Q: What does HSE06 give for a Pd substitutional on Si in zinc-blende SiGe (an ordered alloy, charge -1, spin 1/2, about C1 symmetry, nucleus: Si with 4 Ge at 2.40 to 2.41 Å, 3.99 Å from the atom with the most spin, mean of 2 alike) (remark: not the lowest state that a search found; the ground state is unsure; sensitive to the k-mesh; rough, as it's sensitive to the k-mesh; the isotropic part lacks core polarization)?
A: The principal ²⁹Si hyperfine value (smallest in size) is -19.5 MHz, the principal ²⁹Si hyperfine value (middle in size) is -20.5 MHz and the principal ²⁹Si hyperfine value (largest in size) is -29.1 MHz.

Q: What does HISS give for C on Si's site next to a vacancy of O in alpha-quartz SiO2 in P3221 (net spin 0 μB at charge 0 and 1 μB at charge -1, in a metastable form at charge -1) (remark: such values missed their lab check)?
A: The relaxation energy (charge 0, from the geometry of charge -1) is 2.23 eV, the Huang Rhys factor (charge 0, from the geometry of charge -1) is 77, the effective phonon energy (charge 0, along the 0/-1 configuration coordinate) is 26 meV, the effective phonon energy (charge -1, along the 0/-1 configuration coordinate) is 27 meV and the emission width at 0 K (hole capture at charge -1) is 0.67 eV.

Q: What does r2SCAN+rVV10 give for a Si atom (bonded to 2 H and 2 N, and to O of the surface) of intact adsorbed SiH2(NMe2)2 on clean α-Al2O3(0001) slab (coverage 0.73 × 10¹⁴ cm⁻²) (remark: partly dissociated, with a bond stretched by over 18%; a bond of the surface opens)?
A: The bond length Si-H is 1.48 Å, the shortest bond length Si-N is 2.01 Å, the longest bond length Si-N is 2.04 Å, the bond length Si-O (to the surface) is 1.73 Å and the height above the adsorbate-free surface's top heavy atom is 2.0 Å.

Q: What does HSE06 give for Hf on Al's site near the interface of amorphous HfO2 on amorphous Al2O3 (1.1 Å into the amorphous Al2O3 from interface 1, at a site bonded to 5 O) (remark: one site in one model; this method missed its lab check)?
A: The isotropic Hf-177 hyperfine coupling of the atom with the most spin (charge state 0) is 184.9 MHz.

Q: What does RPBE//r2SCAN+rVV10 give for the reaction CoCp2 → Co(C5H5)* + C5H5* (dissociative adsorption) on clean Ru(0001) (1.01 nm² surface cell) (remark: r2SCAN+rVV10 missed its lab check on barriers; a lower path may exist; its electronic state is in doubt; the saddle may be that of another motion)?
A: The reverse barrier is 2.31 eV.

Task: estimate the HSE06 result for a Hf atom (bonded to 6 O at 1.96 to 2.41 Å; 2.1 Å from the defect's centre; 5.2 Å into the amorphous HfO2 from the other interface) at an O vacancy (charge 0; 5.5 Å into the amorphous HfO2 from the interface) in a stack of a-HfO2-coated a-In3GaZn2O8 (remark: one small model of the interface).
Answer: intrinsic-atomic-orbital (IAO) charge of Hf (ground state) 1.21 e

Q: What does PBEsol on rescaled r2SCAN geometries give for cleavage along the (100) plane of KTaO3 in Pm-3m, no. 221 (cubic perovskite, step-terminated cut, periodic cell of 5.64 Å by 5.64 Å in the cleavage plane) (remark: not checked against measurements; may depend on the slab's thickness)?
A: The relaxed work of separation (both faces together, for the lowest structure found in r2SCAN) is 2.25 J/m².

Task: estimate the G0W0@ωB97X-D3(BJ)//ωB97X-D3(BJ) result for gaseous CoF(CO) (name: carbonylfluorocobalt) (remark: not checked against measurements).
Answer: binding energy of occupied level 1 (counted from the highest, with levels of like energy grouped) 9.2 eV, binding energy of occupied level 2 (counted from the highest, with levels of like energy grouped) 9.6 eV, binding energy of occupied level 3 (counted from the highest, with levels of like energy grouped) 10.6 eV, binding energy of occupied level 4 (counted from the highest, with levels of like energy grouped) 11.1 eV, binding energy of occupied level 5 (counted from the highest, with levels of like energy grouped) 12.0 eV and binding energy of occupied level 6 (counted from the highest, with levels of like energy grouped) 12.7 eV

Task: estimate the HSE06 on r2SCAN geometries result for an O atom (bonded to 1 Ga and 3 Zn at 1.87 to 2.06 Å) (the higher in coupling of 2 such) in non-crystalline Ga-Zn oxide of metal composition Ga:Zn = 1:2 (no defects, quench #6) (remark: such values missed their lab check; a learned potential made the glass).
Answer: quadrupole coupling C_Q of ¹⁷O 3.17 MHz

Task: estimate the r2SCAN molecular dynamics result for the N knock-on in BN in F-43m, no. 216 (184-atom simulation box at 0 K, 4 bonded B neighbours, impulse along [1 0.08 0.09] at 55° to the direction towards one of them, N atom 3.6 Å forward along the recoil axis and 0.5 Å off it).
Answer: greatest kinetic energy of any other atom (after a recoil of 11.9 eV) 1.0 eV, greatest kinetic energy of any other atom (after a recoil of 17.2 eV) 1.1 eV, greatest kinetic energy of any other atom (after a recoil of 20.6 eV) 2.7 eV, greatest kinetic energy of any other atom (after a recoil of 24.8 eV) 1.8 eV, greatest kinetic energy of any other atom (after a recoil of 27.1 eV) 1.7 eV and greatest kinetic energy of any other atom (after a recoil of 29.7 eV) 1.5 eV

Q: What does DD-RSH-CAM give for Co in an interstitial position in normal spinel MgAl2O4 (remark: a lower state may be missing; the carriers may be the host's own; a charge may not be stable; this method missed its lab check)?
A: The highest stable charge is 4 e.

Task: estimate the r²SCAN result for Sn-substituted InSb (F-43m, 6.25% Sn occupancy on the In site, 9.0×10²⁰ cm⁻³) (neutral dopants in a periodic supercell, lattice constants fixed at the undoped r2SCAN+rVV10 values, without SOC) (remark: the same calculation in HSE06 missed its lab check; the sampled k-points may miss some valleys).
Answer: rise of the absorption edge (undoped host with as many electrons in jellium) 1.145 eV, optical effective mass (undoped host with as many electrons in jellium) 0.204 m_e and unscreened plasma energy (undoped host with as many electrons in jellium) 2.47 eV

Q: What does PBEsol on HSE06 geometries give for the Hf-Zr pair (Hf_{Al}–Zr_{Al}) in AlN (charge +1, spin 1/2, about C1 symmetry, nucleus: Al with 4 N at 1.86 to 1.90 Å, 3.15 Å from the atom with the most spin)?
A: The quadrupole coupling eQVzz/h of ²⁷Al is -3.97 MHz and the net spin on the atom (in its Voronoi cell) is 0.004 electrons.

Q: What does r2SCAN+rVV10 give for the band of the symmetric Mo-O stretch of OH bonded to three Mo (one mode per cell) at the reacting site after the step H2O → OH* + H* (H2O dissociates at a bond to H) on Mo(110), with half a layer of O in threefold hollows (2×1) (1.1 nm² cell) (remark: not checked against measurements; the product may have lower forms)?
A: The infrared intensity (per cell, field normal to the surface) is 3.3 km/mol.

Task: estimate the optB88-vdW//rev-vdW-DF2 result for the reaction SiHCl3* → SiHCl2* + Cl* on Si-terminated Mo3Si(110) precovered with 3.7 PF3 per nm² (1.35 nm² cell) (remark: the same calculation in rev-vdW-DF2 missed its lab check on clean surfaces' barriers; a lower path, on which other bonds change too, may exist; it binds differently on the clean surface; the clean surface's value is doubtful).
Answer: energy of the transition state less that on the clean surface, both relative to the gas 0.53 eV

Q: What does r²SCAN give for a C substitutional on O in A-La2O3 (net spin moment: 1 μB for charge +3, 2 μB for charge +2, metastable defect configuration for charge +2) (remark: one charge is never the lowest (negative U); the host also self-traps holes; such values missed their lab check)?
A: The emission width at 0 K (hole capture at charge +2) is 0.42 eV.

Q: What does HSE06 give for a vacancy of O next to a vacancy of O in β-Ga2O3 in C2/m (charge +1, spin 1/2, on the O site with 3 Ga at a mean 1.91 Å and the O site with 3 Ga at a mean 1.87 Å, about C1 symmetry, nucleus: Ga with 2 O at 1.90 to 1.92 Å and 1 Ga at 2.56 Å, with the most spin) (remark: this charge is never the stable one)?
A: The net spin on the atom (in its Voronoi cell) is 0.303 electrons, the net s spin on the atom (in its PAW sphere) is 0.019 electrons, the net p spin on the atom (in its PAW sphere) is 0.097 electrons and the net d spin on the atom (in its PAW sphere) is 0.007 electrons.

Q: What does binary-encounter-Bethe (BEB) theory on G0W0 levels//ωB97X-D3(BJ) give for gaseous Zr(OEt)2 (name: diethoxozirconium) (remark: not checked against measurements; a ground state's spin is unsure; spin-contaminated)?
A: The total electron-impact ionization cross section at 50 eV is 20.7 Å², the total electron-impact ionization cross section at 70 eV is 21.6 Å², the total electron-impact ionization cross section at 100 eV is 20.9 Å², the total electron-impact ionization cross section at 200 eV is 16.6 Å², the total electron-impact ionization cross section at 500 eV is 9.75 Å² and the total electron-impact ionization cross section at 1000 eV is 5.92 Å².

Task: estimate the ωB97M-V/SMD//B3LYP-D4 result for the first transition state in the aqueous cleavage of the Si-N bond of SiF3-N(SiH3)2 (a cluster model of silicon nitride) by water (helped by acetic acid) (3 further explicit waters, etchant at 1 mol/L, associative path; at this point: Si-O forms).
Answer: Si-N Wiberg bond order (bond to the leaving group) 0.81, intrinsic atomic orbital charge on the central Si 2.01 e, intrinsic atomic orbital charge on the leaving N -1.35 e and Si-O Wiberg bond order (forming bond) 0.20

Q: What does ωB97X-D3(BJ) give for the transition state of the gas-phase ligand exchange Pt(CH3)3Cp + AlCl3 → Pt(CH3)3Cl + AlCpCl2 (step 1 of the 2-step path with 2S+1 = 1)?
A: The Al-C distance (bond that the reaction forms) is 2.11 Å and the Al-C Mayer bond order (bond that the reaction forms) is 0.55.

Q: What does HISS + one-dimensional multiphonon theory with HSE06 coupling give for the Ba-F pair (Ba_{Hf}–F_{O}) in monoclinic HfO2 (O site surrounded by 3 Hf atoms averaging 2.08 Å away, m_tot(q = +1) = 0 μB, m_tot(q = 0) = 1 μB) (remark: a lower electronic state was found; one charge is never the lowest (negative U); the carrier changes its orbital on the way; the host also self-traps holes; such values missed their lab check badly, and real capture can be far faster)?
A: The direct multiphonon capture cross-section at 300 K (hole capture at charge 0) is 1.9e-17 cm².

Task: estimate the rev-vdW-DF2 result for the band of the In-O stretch of OH bonded to Al and In (mixed with the skeletal bend at Al bonded to two C and two O; one mode per cell) at the reacting site after the step O-H* + AlMe3 → O-AlMe2* + CH4 on amorphous InGaZnO4 with 6.9 OH per nm² (1.2 nm² cell) (remark: one small patch, and a learned potential made the glass; the product may have lower forms).
Answer: mean length of the stretching bonds 2.200 Å

Q: What does r2SCAN+rVV10 + harmonic transition-state theory on rescaled rev-vdW-DF2 geometries and vibrations give for outward diffusion of O at the Al/Rh-terminated RhAl(110) surface (1.3 O atoms/nm², from its most stable site 2.15 to 4.3 Å deep to that up to 2.15 Å deep) (remark: not checked against measurements)?
A: The log10 of the rate constant in s⁻¹ (200 °C) is 10.9, the log10 of the rate constant in s⁻¹ (300 °C) is 11.3 and the log10 of the rate constant in s⁻¹ (400 °C) is 11.6.

Q: What does optB88-vdW on rev-vdW-DF2 geometries give for an ordered monolayer of the carboxylic acid C12H22O2 (R-COOH → RCOO* + ½ H2, R = undec-10-enyl) on clean RuAl(110) surface (coverage 3.99 molecules nm⁻², 1 per surface cell) (remark: not checked against measurements; r2SCAN+rVV10's magnetism here may be an artefact; noisy by about 0.05 eV)?
A: The work function of the uncoated surface is 4.91 eV.